Calculated properties

Q: What does r²SCAN give for CuPtCrO6 (P-31c)?
A: The volume is 10.0 Å³/atom.

Task: estimate the r²SCAN result for RhAgSe2 (C2/m).
Answer: volume 20.8 Å³/atom